First-principles data

coherent epitaxial Ir film on Pd(111), 1-ML overlayer by r2SCAN+rVV10 (remark: the slab's magnetism may be an artefact) → WF 5.78 eV, minimum interatomic distance between the first monolayer and substrate Pd 2.71 angstrom, atoms-in-molecules (AIM) charge per atom of the first layer -0.05 e, abs(μ_spin) per atom (Hirshfeld, top layer) 0.99 μ_B, E_d − E_F of the surface layer -1.92 eV
cubic molybdenum (Mo) (Im-3m), freestanding 1.1-nm-thick (100)-oriented thin film, thickness: 7 atomic layers, adsorbate: N (ordered, top side only), coverage: 10.1 atoms/nm² by r²SCAN (remark: this method missed its lab check on elements' work functions; magnetic here, unlike the bulk, perhaps spuriously) → average work function of the top and bottom surfaces 3.69 eV
AlF overlayer on the Al-terminated (110) face of γ-TiAl, surface cell area 1.37 nm² by rev-vdW-DF2 (remark: at best metastable in rev-vdW-DF2; lies above a mixture of thinner and denser layers in rev-vdW-DF2) → work function Φ at 11.0 nm⁻² 5.74 eV
free-standing graphene with a divacancy whose 4 rim atoms each carry one H, 74-atom supercell of the sheet by r2SCAN+rVV10 → work function 4.27 eV
bare copper(111), inhibitor layer of aniline (bound by aniline → C6H6N* + ½ H2), 1.48 nm² supercell, coverage of 0.7 molecules/nm² by r2SCAN+rVV10 → electron work function 4.31 eV
adlayer of MoCp on Mo/Si-terminated tetragonal MoSi2(110), surface cell area 1.61 nm² by rev-vdW-DF2 (remark: lies above a mixture of thinner and denser layers in rev-vdW-DF2) → work function Φ at 1.2 nm⁻² 3.88 eV, q_Bader per adsorbate (average, 1.2 nm⁻²) -0.06 e, work function Φ at 3.1 nm⁻² 3.57 eV, q_Bader per adsorbate (average, 3.1 nm⁻²) 0.01 e
H-covered TiN(100) at a coverage of 5.6 H atoms/nm², starting from the clean surface, 0.71 nm² surface cell by rev-vdW-DF2//r2SCAN+rVV10 (remark: a rebuilt layer, which a real surface needn't reach) → WF 3.67 eV, ΔΦ relative to the unmodified surface 0.48 eV
cubic cobalt disilicide (CoSi2) (Fm-3m), isolated [110] nanowire with a diameter of 1.63 nm, made, 63 atoms/cell, cell formula Co21Si42 by PBEsol on rescaled r2SCAN geometries (remark: this method missed its lab check on elements' work functions) → work function Φ 4.86 eV
cubic scandium trialuminide (Al3Sc) (Pm-3m), isolated [111] nanowire with a diameter of 1.68 nm, made, 92 atoms/cell, cell formula Al69Sc23 by r²SCAN (remark: this method missed its lab check on elements' work functions) → work function Φ 3.86 eV
hexagonal ruthenium (Ru) (P6_3/mmc), freestanding 1.88-nm-thick (10-10)-oriented thin film, slab of 16 atomic layers cleaved to leave Ru 0.78 Å above the underlying plane on each face by r²SCAN (remark: this method missed its lab check on elements' work functions; magnetic here, unlike the bulk, perhaps spuriously) → work function Φ 4.77 eV
one Ru atom on free-standing graphene with a divacancy rebuilt as three pentagons and three heptagons, where it lands, in a periodic sheet of 70 atoms by r2SCAN+rVV10 → E_vac − E_F on the atom's side 3.93 eV
adsorbed layer of C2H5 on Al-terminated RuAl(100), surface cell area 1.07 nm² by rev-vdW-DF2 → work function Φ at 0.9 nm⁻² 3.64 eV, q_Bader per adsorbate (average, 0.9 nm⁻²) -0.80 e, work function Φ at 2.8 nm⁻² 4.02 eV, q_Bader per adsorbate (average, 2.8 nm⁻²) -0.78 e, work function Φ at 3.7 nm⁻² 4.12 eV, q_Bader per adsorbate (average, 3.7 nm⁻²) -0.77 e
H adlayer on IrSi(011) with Si termination, indexed with b < a < c, surface cell area 1.57 nm² by rev-vdW-DF2 (remark: at best metastable in rev-vdW-DF2) → work function Φ at 20.3 nm⁻² 4.35 eV, q_Bader per adsorbate (average, 20.3 nm⁻²) -0.20 e, work function Φ at 22.9 nm⁻² 4.24 eV, q_Bader per adsorbate (average, 22.9 nm⁻²) -0.19 e, work function Φ at 23.5 nm⁻² 4.32 eV, q_Bader per adsorbate (average, 23.5 nm⁻²) -0.19 e
N-covered NiAl(110) at a coverage of 13.0 N atoms/nm², starting from the clean surface, 0.92 nm² surface cell by r2SCAN+rVV10 (remark: a rebuilt layer, which a real surface needn't reach; this method missed its lab check on level shifts) → WF 4.37 eV, ΔΦ relative to the unmodified surface -0.51 eV
Al (Fm-3m), free-standing 2.1 nm diameter [111] nanowire, 151 atoms per repeat by r²SCAN (remark: this method missed its lab check on elements' work functions) → work function Φ 4.15 eV
Mo3Al (Pm-3n), free-standing 0.48 nm diameter [100] nanowire, 6 atoms per repeat, as Al2Mo4 by r²SCAN (remark: this method missed its lab check on elements' work functions) → work function Φ 3.91 eV
tetragonal copper dialuminide (CuAl2) (I4/mcm), freestanding 1.7-nm-thick (100)-oriented thin film, 17-layer slab, Al-terminated on both sides, outermost Al–Al interlayer spacing 1.09 Å before relaxation by PBEsol on rescaled r2SCAN geometries (remark: this method missed its lab check on elements' work functions) → work function Φ 4.43 eV
cubic cobalt aluminide (CoAl) (Pm-3m), freestanding 1.27-nm-thick (100)-oriented thin film, 9-layer slab, Al-terminated on both sides by RPBE on rescaled PBEsol geometries (remark: this method missed its lab check on elements' work functions) → work function Φ 3.54 eV
tungsten (110) substrate carrying an adsorbed layer of atomic bromine, surface cell area 1.14 nm² by rev-vdW-DF2 → work function Φ at 0.9 nm⁻² 4.83 eV, q_Bader per adsorbate (average, 0.9 nm⁻²) -0.49 e, work function Φ at 2.6 nm⁻² 4.53 eV, q_Bader per adsorbate (average, 2.6 nm⁻²) -0.49 e, work function Φ at 3.5 nm⁻² 4.39 eV, q_Bader per adsorbate (average, 3.5 nm⁻²) -0.50 e
an adlayer of atomic Mo on Mo/N-terminated β-Mo2N(001), 1.08 nm² cell by rev-vdW-DF2 (remark: at best metastable in rev-vdW-DF2) → work function Φ at 20.4 nm⁻² 4.12 eV, q_Bader per adsorbate (average, 20.4 nm⁻²) 0.07 e
CH/Ir(111), surface cell area 1.03 nm² by rev-vdW-DF2 → work function Φ at 7.8 nm⁻² 4.19 eV, q_Bader per adsorbate (average, 7.8 nm⁻²) -0.30 e, work function Φ at 9.7 nm⁻² 3.87 eV, q_Bader per adsorbate (average, 9.7 nm⁻²) -0.30 e, work function Φ at 11.6 nm⁻² 3.60 eV, q_Bader per adsorbate (average, 11.6 nm⁻²) -0.30 e
coherent epitaxial Rh film on Os(0001), 2 ML thick by r2SCAN+rVV10 → WF 5.21 eV, minimum interatomic distance between the first monolayer and substrate Os 2.66 angstrom, atoms-in-molecules (AIM) charge per atom of the first layer 0.02 e, abs(μ_spin) per atom (Hirshfeld, top layer) 0.00 μ_B, E_d − E_F of the surface layer -1.70 eV
an adlayer of acac on Al/Rh-terminated RhAl(110), 1.77 nm² cell, acac: acetylacetonate by rev-vdW-DF2 (remark: the surface itself rearranges; at best metastable in rev-vdW-DF2) → work function Φ at 5.1 nm⁻² 4.02 eV, q_Bader per adsorbate (average, 5.1 nm⁻²) -0.86 e
orthorhombic nickel monosilicide (NiSi) (Pnma), freestanding 1.17-nm-thick (010)-oriented thin film, thickness: 7 atomic layers, adsorbate: O (ordered, top side only), coverage: 3.5 atoms/nm² by RPBE on rescaled r2SCAN geometries (remark: this method missed its lab check on elements' work functions) → average work function of the top and bottom surfaces 4.76 eV
N(CH3)2/ZrSi2(021) adlayer (Si-terminated substrate, axes c < a < b), surface cell area 0.92 nm² by rev-vdW-DF2 → work function Φ at 4.4 nm⁻² 3.40 eV, q_Bader per adsorbate (average, 4.4 nm⁻²) -0.76 e, work function Φ at 5.5 nm⁻² 3.20 eV, q_Bader per adsorbate (average, 5.5 nm⁻²) -0.77 e
overlayer of CH on Si-terminated C49-TiSi2(021) (a < c < b setting), surface cell area 1.36 nm² by rev-vdW-DF2 → work function Φ at 4.4 nm⁻² 4.09 eV, q_Bader per adsorbate (average, 4.4 nm⁻²) -1.76 e, work function Φ at 5.9 nm⁻² 4.05 eV, q_Bader per adsorbate (average, 5.9 nm⁻²) -1.69 e, work function Φ at 7.4 nm⁻² 3.78 eV, q_Bader per adsorbate (average, 7.4 nm⁻²) -1.74 e
coherent epitaxial Os film on Cu(100), 3 ML thick by r2SCAN+rVV10 → WF 5.55 eV, minimum interatomic distance between the first monolayer and substrate Cu 2.67 angstrom, atoms-in-molecules (AIM) charge per atom of the first layer -0.07 e, abs(μ_spin) per atom (Hirshfeld, top layer) 0.00 μ_B, E_d − E_F of the surface layer -1.92 eV
orthorhombic platinum silicide (PtSi) (Pnma), freestanding 0.72-nm-thick (010)-oriented thin film, 4-atomic-layer-thick film by PBEsol on rescaled r2SCAN geometries (remark: this method missed its lab check on elements' work functions) → work function Φ 4.93 eV
coherent epitaxial Zn film on Zr(0001), 2 ML thick by r2SCAN+rVV10 (remark: the slab's magnetism may be an artefact) → WF 3.66 eV, minimum interatomic distance between the first monolayer and substrate Zr 2.91 angstrom, abs(μ_spin) per atom (Hirshfeld, top layer) 0.00 μ_B
an adlayer of CH3C on Al/Ir-terminated IrAl(110), 1.02 nm² cell by rev-vdW-DF2 → work function Φ at 4.9 nm⁻² 3.78 eV, q_Bader per adsorbate (average, 4.9 nm⁻²) -0.65 e, work function Φ at 5.9 nm⁻² 3.58 eV, q_Bader per adsorbate (average, 5.9 nm⁻²) -0.66 e, work function Φ at 7.8 nm⁻² 3.40 eV, q_Bader per adsorbate (average, 7.8 nm⁻²) -0.69 e
coherent epitaxial Ir film on Ag(100), 2 ML thick by r2SCAN+rVV10 → WF 5.89 eV, minimum interatomic distance between the first monolayer and substrate Ag 2.88 angstrom, atoms-in-molecules (AIM) charge per atom of the first layer -0.05 e, abs(μ_spin) per atom (Hirshfeld, top layer) 0.28 μ_B, E_d − E_F of the surface layer -2.13 eV
coherent epitaxial Co film on Pt(110), 2 ML thick by r2SCAN+rVV10 (remark: the slab's magnetism may be an artefact) → WF 4.24 eV, minimum interatomic distance between the first monolayer and substrate Pt 2.60 angstrom, atoms-in-molecules (AIM) charge per atom of the first layer 0.32 e, abs(μ_spin) per atom (Hirshfeld, top layer) 2.12 μ_B, E_d − E_F of the surface layer -1.75 eV